First-principles data

GeSi5N8 in Pm (-1% uniaxial strain along [100]) was studied in DFT (PBE), where its orientationally averaged effective hole mass (harmonic average) equals 1.105 m_0, its E_strained − E_unstrained equals 1.076 meV per atom and its uniaxial stress (tension positive) equals -2.792 GPa.